Calculated properties

crystal  space group  functional  calculated density [g/cm³]  E_compound − E_competing phases [meV per atom]  E_coh [eV per atom]  density of states at the Fermi level [per eV per atom]
hexagonal YNiIn  P-62m  r2SCAN  7.26  3  4.27  0.88
Pt2Bi3  P63/mmc  r2SCAN  13.52  72  3.85  0.45